DFT results

SiO$_2$(101) (α-cristobalite, 4.9 single silanols/nm²), band of the O-H stretch of weakly hydrogen-bonded OH bonded to Si (the higher in wavenumber of 2 such; 2 modes per cell) at the reacting site before the step O-SiMe3* + SiCl4 → O-SiCl3* + SiMe3Cl (earlier: SiMe3(NMe2) binds at O-H and loses NMe2 as HNMe2), slab model with a cell area of 1.6 nm² by r2SCAN+rVV10 => mean length of the bonds involved in the stretch 0.965 Å, axial component of the bond's Cartesian interatomic force constant 48.6 eV/Å², H-bond length d(H···O) 2.42 Å